According to PBEsol, Y3AgCu2 [No. 123] has a C33 of 117.4 GPa, a C44 of 38.25 GPa, a polycrystalline Poisson's ratio ν (Hill average) of 0.303, an isotropic aggregate VP of 4.306 km s⁻¹, a S-wave velocity of the polycrystalline material of 2.288 km s⁻¹ and a Debye temperature ΘD from the average sound velocity of 275.7 K.